Computed values

Au<sub>4</sub>AgLa<sub>2</sub>Ge<sub>3</sub> [P-4m2] by r2SCAN => unscreened intraband plasma energy 4.10 eV, minimum principal-axis bare plasma energy ħω_p,min 3.63 eV, energy of the lowest plasmon mode 12.33 eV, solar absorptance of an opaque sample 43 %, T<sub>vis</sub> of a 10 nm film 23 %, bandwidth of hyperbolic dispersion 0.00 eV
Zn<sub>7</sub>La<sub>6</sub> [R-3m] by r2SCAN => unscreened intraband plasma energy 3.02 eV, minimum principal-axis bare plasma energy ħω_p,min 2.81 eV, energy of the lowest plasmon mode 11.39 eV, localised surface plasmon Q factor (−ε<sub>1</sub>/ε<sub>2</sub>) for 633 nm light 0.67, solar absorptance of an opaque sample 30 %, T<sub>vis</sub> of a 10 nm film 20 %
PdRhFe<sub>6</sub> [Cmmm] by r2SCAN => unscreened intraband plasma energy 5.37 eV, minimum principal-axis bare plasma energy ħω_p,min 5.30 eV, localised surface plasmon Q factor (−ε<sub>1</sub>/ε<sub>2</sub>) for 633 nm light 0.32, solar absorptance of an opaque sample 36 %, T<sub>vis</sub> of a 10 nm film 24 %, bandwidth of hyperbolic dispersion 0.00 eV
Sc5Pd2Pt5 [C2/m] by r2SCAN => unscreened intraband plasma energy 3.82 eV, minimum principal-axis bare plasma energy ħω_p,min 3.38 eV, energy of the lowest plasmon mode 11.53 eV, localised surface plasmon Q factor (−ε<sub>1</sub>/ε<sub>2</sub>) for 633 nm light 0.44, solar absorptance of an opaque sample 39 %, T<sub>vis</sub> of a 10 nm film 38 %
WSc<sub>2</sub>C<sub>2</sub> [C2/c] by r2SCAN => unscreened intraband plasma energy 3.10 eV, minimum principal-axis bare plasma energy ħω_p,min 2.81 eV, energy of the lowest plasmon mode 16.81 eV, solar absorptance of an opaque sample 52 %, T<sub>vis</sub> of a 10 nm film 44 %, bandwidth of hyperbolic dispersion 0.00 eV
Ga<sub>2</sub>InTe<sub>4</sub> [I-42m] by r2SCAN+rVV10 => unscreened intraband plasma energy 3.01 eV, minimum principal-axis bare plasma energy ħω_p,min 1.69 eV, energy of the lowest plasmon mode 14.84 eV, solar absorptance of an opaque sample 68 %, T<sub>vis</sub> of a 10 nm film 53 %, bandwidth of hyperbolic dispersion 0.03 eV
Au<sub>2</sub>Mg<sub>9</sub>Ba [I4<sub>1</sub>/amd] by r2SCAN => unscreened intraband plasma energy 3.07 eV, minimum principal-axis bare plasma energy ħω_p,min 2.16 eV, energy of the lowest plasmon mode 9.60 eV, localised surface plasmon Q factor (−ε<sub>1</sub>/ε<sub>2</sub>) for 633 nm light 0.88, solar absorptance of an opaque sample 27 %, T<sub>vis</sub> of a 10 nm film 25 %
Au<sub>5</sub>Pt<sub>2</sub>La<sub>4</sub> [P2/m] by r2SCAN => unscreened intraband plasma energy 3.49 eV, minimum principal-axis bare plasma energy ħω_p,min 3.24 eV, energy of the lowest plasmon mode 10.62 eV, localised surface plasmon Q factor (−ε<sub>1</sub>/ε<sub>2</sub>) for 633 nm light 0.10, solar absorptance of an opaque sample 45 %, T<sub>vis</sub> of a 10 nm film 38 %
YNiGe [Pnma] by r2SCAN => unscreened intraband plasma energy 3.58 eV, minimum principal-axis bare plasma energy ħω_p,min 3.14 eV, energy of the lowest plasmon mode 15.80 eV, solar absorptance of an opaque sample 52 %, T<sub>vis</sub> of a 10 nm film 33 %, bandwidth of hyperbolic dispersion 0.00 eV
Ga<sub>2</sub>RuCa [Pnma] by r2SCAN => unscreened intraband plasma energy 2.30 eV, minimum principal-axis bare plasma energy ħω_p,min 1.80 eV, energy of the lowest plasmon mode 14.62 eV, solar absorptance of an opaque sample 51 %, T<sub>vis</sub> of a 10 nm film 31 %, bandwidth of hyperbolic dispersion 0.00 eV
Ir<sub>4</sub>NiY<sub>5</sub> [P4/mmm] by r2SCAN => unscreened intraband plasma energy 4.62 eV, minimum principal-axis bare plasma energy ħω_p,min 4.10 eV, energy of the lowest plasmon mode 10.93 eV, localised surface plasmon Q factor (−ε<sub>1</sub>/ε<sub>2</sub>) for 633 nm light 0.70, solar absorptance of an opaque sample 38 %, T<sub>vis</sub> of a 10 nm film 45 %
SnY<sub>2</sub>S [R3m] by r2SCAN => unscreened intraband plasma energy 4.04 eV, minimum principal-axis bare plasma energy ħω_p,min 3.06 eV, energy of the lowest plasmon mode 15.13 eV, localised surface plasmon Q factor (−ε<sub>1</sub>/ε<sub>2</sub>) for 633 nm light 0.08, solar absorptance of an opaque sample 45 %, T<sub>vis</sub> of a 10 nm film 30 %
Al<sub>2</sub>Sr<sub>2</sub>Si [C2/m] by r2SCAN => unscreened intraband plasma energy 2.56 eV, minimum principal-axis bare plasma energy ħω_p,min 1.06 eV, energy of the lowest plasmon mode 11.88 eV, solar absorptance of an opaque sample 53 %, T<sub>vis</sub> of a 10 nm film 31 %, bandwidth of hyperbolic dispersion 0.31 eV
Au<sub>5</sub>Cu<sub>2</sub>Ca<sub>4</sub> [P2/m] by r2SCAN => unscreened intraband plasma energy 4.42 eV, minimum principal-axis bare plasma energy ħω_p,min 4.08 eV, energy of the lowest plasmon mode 9.27 eV, localised surface plasmon Q factor (−ε<sub>1</sub>/ε<sub>2</sub>) for 633 nm light 0.58, solar absorptance of an opaque sample 37 %, T<sub>vis</sub> of a 10 nm film 38 %
Ga<sub>7</sub>Cu<sub>2</sub>Y<sub>3</sub> [R-3m] by r2SCAN => unscreened intraband plasma energy 4.16 eV, minimum principal-axis bare plasma energy ħω_p,min 3.83 eV, energy of the lowest plasmon mode 14.31 eV, solar absorptance of an opaque sample 40 %, T<sub>vis</sub> of a 10 nm film 14 %, bandwidth of hyperbolic dispersion 0.00 eV
YNi2Si [Pnma] by r2SCAN => unscreened intraband plasma energy 2.46 eV, minimum principal-axis bare plasma energy ħω_p,min 1.72 eV, energy of the lowest plasmon mode 16.25 eV, localised surface plasmon Q factor (−ε<sub>1</sub>/ε<sub>2</sub>) for 633 nm light 0.15, solar absorptance of an opaque sample 43 %, T<sub>vis</sub> of a 10 nm film 24 %